DFT results

crystal  symmetry  case  functional  remark  result
Si-terminated bare CoSi2(111) surface (outermost trilayer Si-Co-Si)  -  Si atom (in C4H12NSi; bonded to 2 H and N, and to Co of the surface) of reacted SiH3(NEt2) (split into C4H12NSi (on Co and Si) and H (on Co and Si)), 0.91 nm⁻² coverage  r2SCAN ΔSCF on r2SCAN+rVV10 geometries  not checked against measurements; other products may be lower  core-level Si 2p3/2 binding-energy shift (relative to Si bonded to 3 H and N in gaseous SiH3(NEt2), after adding the adsorbate-free surface's work function) -1.12 eV; initial-state part of the Si 2p3/2 shift (relative to Si bonded to 3 H and N in gaseous SiH3(NEt2), after adding the adsorbate-free surface's work function) 1.73 eV; final-state (screening) part of the Si 2p3/2 shift (relative to Si bonded to 3 H and N in gaseous SiH3(NEt2), after adding the adsorbate-free surface's work function) -2.85 eV
Re2Al  I4/mmm  interstitial Al, in an open site, not as a dumbbell, lowest such form found  PBEsol + dilute-defect thermodynamics with r2SCAN vibrations  not checked against measurements  log10 ceq (per lattice site) at 400 °C, stoichiometric composition -52.6; log10 of the equilibrium defect concentration per lattice site at 400 °C with 0.2 at.% excess Al -47.7; log10 of the equilibrium defect concentration per lattice site at 400 °C with 0.2 at.% excess Re -57.6
non-crystalline Ga-Zn oxide of metal composition Ga:Zn = 2:1  -  Ga atom (bonded to 4 O; 2.40 Å from the defect) at an O vacancy holding one H (charge +1; as H on metal; the missing O was bonded to 3 Ga; nearest metals Ga at 1.9 Å, Ga at 2.4 Å, Ga at 2.6 Å, Ga at 3.0 Å and Zn at 3.3 Å)  r2SCAN  not checked against measurements; a learned potential made the glass; includes a lasting rearrangement of the glass; without the cell's charged background, about 0.2 eV higher per unit of positive charge; with the core hole its sign may differ  Ga 1s XPS binding energy shift (initial-state approximation) referenced to the mean of all Ga sites in the defect-free film -0.72 eV; defect-induced initial-state shift in the Ga 1s binding energy of the same atom -0.37 eV
a parallel bilayer of WSe2 in AbA BcB stacking  -  at -2% biaxial strain, sites lettered from the bottom, anions in capitals  rev-vdW-DF2 with spin-orbit coupling  not checked against measurements  VB edge position at K relative to E_vac on the upper side -5.023 eV; fraction of the VBM probability density in layer 1 from the bottom 1 %; fraction of the VBM probability density in layer 2 from the bottom 99 %; conduction band minimum at 0.55 of the way along Γ–K relative to the top vacuum level -4.039 eV; fraction of the CBM state localized on layer 1 from the bottom 58 %; fraction of the CBM state localized on layer 2 from the bottom 42 %
nitrogen substituting for oxygen together with added fluorine near the amorphous Al2O3/amorphous InGaZnO4 interface  -  2.5 Å into the a-InGaZnO4 from interface 1  HISS  one site in one model; the glass itself may hold the carrier; includes a wider rearrangement of the stack; an unsure charge correction; the same calculation in HSE06 missed its lab check  E(+1/-2) − EV, with EV of amorphous InGaZnO4 2.62 eV
AlMeCl2 adsorbed on hydroxylated α-Al2O3(0001), with 15.3 bridging OH per nm²  -  molecularly adsorbed at 0.73 per nm²  RPBE-D3//r2SCAN+rVV10  not checked against measurements; counts from the monomer, though the vapour can be largely dimers  energy of adsorption, negative when adsorption is favorable -2.05 eV
NiAs-type IrSn  P63/mmc  r2SCAN structure  LAK  -  ⟨vF⟩ 9.65 ×10⁵ m/s
[VO(OH)3(H2O)]⁻ dissolved in water  -  distorted trigonal bipyramidal, doublet  B3LYP-D4/C-PCM with no outer waters  -  r(V-oxo) 1.633 Å; min. bond length (V-OH) 1.906 Å; length of the longest vanadium–hydroxide bond 1.917 Å; r(V–O_water) 2.188 Å